Simulation summary

crystal; case; theory; remark; result
reaction H2* + Cl* → HCl* + H* on Al-terminated Al3Ti(110) precovered with 11.4 Cl per nm²; slab area 1.4 × 10⁻¹⁴ cm² per cell; harmonic transition-state theory on optB88-vdW//rev-vdW-DF2; "the same calculation in rev-vdW-DF2 missed its lab check on clean surfaces' barriers; the surface itself rearranges; the layer rearranges into a lower form than its reference; an adsorbed state may be short-lived; the layer has a lower arrangement that the search missed; the barrier may be far too high, as the path may not begin at the reactant's lowest pose; the layer rearranges into a higher form than its reference, and a lower one may exist; may include a further rebuilding of the surface; a lower path, on which other bonds change too, may exist; a lower path may have been missed"; common logarithm of the rate constant of the back reaction in s⁻¹ per site, at 300 °C and unit coverages -11.3
reaction Al(N(CH3)2)2(iPr-amd)* → Al(N(CH3)2)2* + iPr-amd* on Al/Cu-terminated θ-CuAl2(101); iPr-amd: N,N'-diisopropylacetamidinate; harmonic transition-state theory on RPBE//rev-vdW-DF2; "the surface itself rearranges; DFT didn't follow the whole path"; "common logarithm of the rate constant of the back reaction in s⁻¹ per site, at 300 °C and unit coverages -0.3; base-10 logarithm of the reactive sticking coefficient at 300 °C -26.1"
reaction SiHN(C(CH3)(NCH(CH3)2))(CH(CH3)2)* → SiN(C(CH3)(NCH(CH3)2))(CH(CH3)2)* + H* on Ni/Si-terminated NiSi(010) (axes b < a < c); -; harmonic transition-state theory on rev-vdW-DF2; "this method missed its lab check on barriers; the surface itself rearranges"; common logarithm of the rate constant of the back reaction in s⁻¹ per site, at 300 °C and unit coverages 3.6
reaction Ir(EtCp)(chd)* + O* → Ir(EtCp)* + cyclo[CH(O)CHCH2CH2CHCH]* on Ir(100); chd: 1,3-cyclohexadiene; harmonic transition-state theory on rev-vdW-DF2; "this method missed its lab check on barriers; the path may rise further; only an estimate, as no saddle converged"; common logarithm of the rate constant of the back reaction in s⁻¹ per site, at 300 °C and unit coverages -31.5
SiH2I2* dissociation to SiH2I* + I* on the (100) face of Ni-terminated δ-Ni2Si, axes chosen so that b < a < c, carrying 13.4 Si per nm²; slab area 1.05 × 10⁻¹⁴ cm² per cell; harmonic transition-state theory on RPBE//rev-vdW-DF2; "the surface itself rearranges; the saddle is mainly another motion than the bond's breaking"; "common logarithm of the rate constant of the back reaction in s⁻¹ per site, at 300 °C and unit coverages -4.0; base-10 logarithm of the reactive sticking coefficient at 300 °C -10.5"
dissociation SiH2Cl2* → SiH2Cl* + Cl* on the mixed Ru/Si-terminated RuSi(110) surface (CsCl structure) precovered with 6.2 CO per nm²; slab area 0.97 × 10⁻¹⁴ cm² per cell; harmonic transition-state theory on RPBE//rev-vdW-DF2; the surface itself rearranges; common logarithm of the rate constant of the back reaction in s⁻¹ per site, at 300 °C and unit coverages 3.9
reaction Mo(PhEt)2* → Mo(PhEt)* + PhEt* on Mo(110); PhEt: ethylbenzene; harmonic transition-state theory on RPBE//rev-vdW-DF2; "an adsorbate's ring lies on the surface, and has nearly left its metal; the path may rise further; only an estimate, as no saddle converged"; common logarithm of the rate constant of the back reaction in s⁻¹ per site, at 300 °C and unit coverages -20.1
elementary step SiH2Cl2* → SiH2Cl* + Cl* on CoSi2(111) (Si termination) with CO pre-adsorbed at 3.6 per nm²; slab area 1.12 × 10⁻¹⁴ cm² per cell; harmonic transition-state theory on RPBE//rev-vdW-DF2; -; "common logarithm of the rate constant of the back reaction in s⁻¹ per site, at 300 °C and unit coverages 2.4; base-10 logarithm of the reaction probability per incident gas molecule at 300 °C, if not blocked by the layer -15.8"
fragmentation of surface-bound Ru(cyclo[C(CHCH3)CHCHCHCHCH])(chd) into Ru(chd) and cyclo[C(CHCH3)CHCHCHCHCH] adsorbates on ruthenium (0001); chd: 1,3-cyclohexadiene; harmonic transition-state theory on RPBE//rev-vdW-DF2; the barrier may be too low, as DFT didn't follow the whole path; common logarithm of the rate constant of the back reaction in s⁻¹ per site, at 300 °C and unit coverages 0.3
SiH2I2* dissociation to SiH2I* + I* on the (112) face of Si-terminated tetragonal MoSi2 carrying 2.4 (CH3)3CN per nm²; slab area 1.65 × 10⁻¹⁴ cm² per cell; harmonic transition-state theory on RPBE//rev-vdW-DF2; -; common logarithm of the rate constant of the back reaction in s⁻¹ per site, at 300 °C and unit coverages 1.7
reaction Rh(cod)(Cp)* → Rh(cyclo[CCHCHCHCH])(cod)* + H* on Rh(111); cod: 1,5-cyclooctadiene; harmonic transition-state theory on r²SCAN+rVV10//rev-vdW-DF2; "the same calculation in rev-vdW-DF2 missed its lab check on barriers; an adsorbate's ring lies on the surface, and has nearly left its metal; the slab's lower magnetic state isn't used"; common logarithm of the rate constant of the back reaction in s⁻¹ per site, at 300 °C and unit coverages -9.6
dissociation of adsorbed SiH2I2 into adsorbed SiHI2 and H on Si/Ti-terminated C54 TiSi2(131) (a < b < c setting); -; harmonic transition-state theory on RPBE//rev-vdW-DF2; it probably has a faster way to split; "common logarithm of the rate constant of the back reaction in s⁻¹ per site, at 300 °C and unit coverages 5.7; base-10 logarithm of the reactive sticking coefficient at 300 °C 0.0"